DFT results

With r2SCAN, we obtain for rhombohedral Y3Pd2 (R-3) a resistivity at 300 K of 236 μΩ cm.
With r²SCAN, from the optical spectrum, we obtain for rhombohedral Pr3Rh7Pd2 (R-3m) a plasma energy of the free electrons of 3.38 eV.
With HSE06, we obtain for monoclinic ordered Cd0.5Zn0.5Te0.75Se0.25 (C2) a formation energy of -0.6 eV/atom.
With r2SCAN, we obtain for triclinic Ta2Sb4O11 (P-1) a volume of 15 Å³/atom.
With G₀W₀@PBEsol, we obtain for hexagonal MgTi3 (P63/mmc) (start: PBEsol) a lifetime of electrons at 2 eV by G0W0 from PBEsol of 2.99 fs, an inelastic mean free path of electrons at 2 eV by G0W0 from PBEsol of 0.5 nm, a lifetime of holes at 2 eV by G0W0 from PBEsol of 1.7 fs, an inelastic mean free path of holes at 2 eV by G0W0 from PBEsol of 0.5 nm and an inelastic mean free path of electrons at 5 eV by G0W0 from PBEsol of 0.3 nm.
Calculations on tetragonal CuIn3P2S2(001) (P-4m2) with r²SCAN+rVV10 yield a surface energy of 0.4 J/m2.
With AMSET without the carriers' screening of phonons (r²SCAN's bands fitted to HSE06's, with spin-orbit coupling), we obtain for CuCdAlS3 (Cm) a mobility of holes at 600 K by AMSET of 9 cm²/(V s), a peak power factor with holes at 600 K by AMSET of 8.0 μW/(cm K²), a Seebeck coefficient with 10¹⁹ holes per cm³ at 600 K by AMSET of 455 μV/K, a peak figure of merit with holes at 600 K for an assumed lattice of 0.40, a mobility of holes at 600 K by AMSET along the second-best axis of 4 cm²/(V s) and a rate at which polar phonons scatter holes in the pure crystal at 600 K of 192.4 per ps.
With r²SCAN+rVV10, we obtain for monoclinic YSb3S6(100) (P21/m) (remark: perhaps lowered by a distortion) a surface energy of 0.3 J/m2.